First-principles data

| formula | space group | method | density of states within about 0.2 eV of the Fermi level [states/eV per atom] |
|---|---|---|---|
| Ta4SiC2P | P-6m2 | v2-sregTM | 0.252 |
| IrZn₇ | Fm3̄m | DFT-HSE06 | 0.262 |